rev-vdW-DF2 run on reaction ZrCpCl3* + SiH3* → ZrCpCl2* + SiH3Cl* on Si-terminated ZrSi2(021) (axes c < a < b) finished: Zr-Cl bond length in the transition state (breaking bond) = 2.83 Å, forming Cl-Si bond distance at the TS = 2.38 Å, absolute value of the transition-state imaginary frequency, frozen slab = 39 1/cm, net charge on the adsorbate at the saddle point (Bader partitioning) = -0.27 e, ZPE difference between transition state and initial state = -0.03 eV